ordered Ga₀.₂Al₀.₈N [R3m, #160]; AM05; theoretical bandgap: 2.84 eV
ordered Si₀.₅Ge₀.₅ [P6̄m2, #187]; DFT-HSE06; theoretical bandgap: 0.99 eV; vs experiment: Si0.5Ge0.5 (alloy, amorphous): optical gap = 1.45 eV (film, hydrogenated a-Si,Ge:H, about 50 at.% Ge, glow discharge, Tauc plot)
BiY₂SbSe₆ [Pm, #6]; DFT-HSE06; theoretical bandgap: 1.19 eV
NaGeAs [P6₃mc, #186]; B3PW91; theoretical bandgap: 1.15 eV